| compound | space group | case | functional | remark | surface energy [J/m²] |
|---|---|---|---|---|---|
| Ag2HgGeS3Se | Cm | (010) surface, 4.0 Å film | PET-OMat-S (machine-learned potential) | - | 0.3 |
| In<sub>5</sub>GaAs<sub>2</sub>Sb<sub>4</sub>(100) slab | #5 | 6.7 Å slab | HSE06 hybrid DFT | doubtful: it includes the strain energy of another functional's geometry | 0.5 |
| Cu<sub>2</sub>SiSe<sub>3</sub>(010) slab | #44 | 11.5 Å slab | DFT-LDA | doubtful: it includes the strain energy of another functional's geometry | 0.4 |
| red lead(100) slab | #55 | 6.8 Å slab | DFT-LDA | doubtful: it includes the strain energy of another functional's geometry | 0.4 |
| Ca<sub>3</sub>Ga<sub>4</sub>Si<sub>2</sub>(110) slab | #12 | 7.8 Å slab | r2SCAN+D3(BJ)-ATM | - | 1.3 |
| ordered Mg<sub>0.5</sub>Cd<sub>0.5</sub>Se<sub>0.75</sub>Te<sub>0.25</sub>(11-20) slab | #160 | 4.3 Å slab | r2SCAN meta-GGA | - | 0.3 |
| YPdAs(100) slab | #62 | 13.9 Å slab | HSE06 hybrid DFT | doubtful: it includes the strain energy of another functional's geometry | 1.5 |
| Sr<sub>3</sub>Bi<sub>2</sub>O(110) slab | #63 | 11.3 Å slab | DFT (PBEsol) | - | 0.6 |
| Ge<sub>4</sub>C(11-20) slab | #166 | 7.4 Å slab | r2SCAN meta-GGA | - | 0.8 |
| Pb<sub>4</sub>SnSe<sub>4</sub>Te(010) slab | #8 | 4.3 Å slab | DFT (PBEsol) | - | 0.3 |
| Co<sub>2</sub>Pd<sub>2</sub>Ni<sub>3</sub>(110) slab | #44 | 10.4 Å slab | r2SCAN meta-GGA | - | 1.8 |
| YSc<sub>2</sub>N<sub>3</sub>(100) slab | #59 | 4.9 Å slab | r2SCAN+SOC | doubtful: it includes the strain energy of another functional's geometry | 3.1 |
| Sc<sub>5</sub>Ag<sub>4</sub>Al(110) slab | #123 | 4.8 Å slab | HSE12 | doubtful: it includes the strain energy of another functional's geometry | 1.3 |
| BaScAu(100) slab | #129 | 12.0 Å slab | HSE06 hybrid DFT | doubtful: it includes the strain energy of another functional's geometry | 0.7 |
| lithium monophosphide(010) slab | #14 | 4.9 Å slab | r2SCAN+rVV10 | - | 0.7 |
| silver indium telluride(11-20) slab | #156 | 4.6 Å slab | DFT (PBEsol) | - | 0.2 |